Formula & Space group & Functional & Remark & Magnetization M [μB/atom] \\
\hline
InRb3Sb2 & No. 72 & r2SCAN+rVV10 & - & 0.00 \\
Pd3Ag4 & R-3m & r2SCAN meta-GGA & - & 0.00 \\
AgLaS3Sr & No. 12 & r2SCAN meta-GGA & - & 0.00 \\
Fe3GaNi6 & No. 11 & r2SCAN meta-GGA & - & 1.22 \\
C4HfTa5 & No. 12 & r2SCAN meta-GGA & - & 0.00 \\
CaLa7Ta8O8N16 & P1 & HSE06 hybrid DFT & - & 0.00 \\
Ba3Ca2N6Si2 & No. 15 & r2SCAN meta-GGA & - & 0.00 \\
In6MoO12 & No. 148 & HSE06 hybrid DFT & - & 0.00 \\
anti-K2NiF4-type As2Ca4O & - & r2SCAN+rVV10 & - & 0.00 \\
GeInPd5 & No. 123 & r2SCAN meta-GGA & - & 0.00 \\
CuMgO2 & No. 67 & r2SCAN+rVV10 & - & 0.00 \\
AuSn5Se4 & I4/m & r2SCAN+rVV10 & - & 0.00 \\
monticellite (calcium magnesium orthosilicate) & - & HSE06 hybrid DFT & - & 0.00 \\
Ta3Rh & Pm-3n & r2SCAN meta-GGA & - & 0.00 \\
LaPtSr & No. 62 & r2SCAN+rVV10 & - & 0.00 \\
Mg7O16PdV8 & No. 2 & HSE06 hybrid DFT & - & 0.00 \\
CdHgO2 & No. 166 & HSE06 hybrid DFT & - & 0.00 \\
Sc7CrV8O32 & C2 & r2SCAN meta-GGA & the magnetic order is undecided & 0.06 \\
AsLa2Si & No. 63 & r2SCAN+rVV10 & - & 0.00 \\
Mg6MnO8 & No. 225 & HSE06 hybrid DFT & - & 0.00 \\
Mn3Pd5 & No. 65 & DFT (PBEsol) & - & 0.50 \\
Fe2Lu2NP2 & No. 12 & r2SCAN meta-GGA & the magnetic order is undecided & 0.90 \\
Ti4CN2 & Cmcm & r2SCAN+rVV10 & - & 0.00 \\
BaCa18O27Sr8 & No. 166 & r2SCAN meta-GGA & - & 0.00 \\